First-principles data

Within r2SCAN+U, WNb$_3$Ba$_2$O$_{12}$ (R-3m) is found to have an energy above the convex hull of 120 meV atom⁻¹ and a calculated density of 5.46 g/cm³. Within r2SCAN+rVV10, C$_{16}$H$_{20}$CoMo$_6$N$_6$O$_{22}$ (P-1) is found to have an energy above the convex hull of 151 meV atom⁻¹, an E$_{coh}$ per atom of 5.14 eV/atom and a calculated density of 2.94 g/cm³.